## C14 Laves phase TiCr₂
r2SCAN+D3 results
magnetic moment: 0.00 μB per atom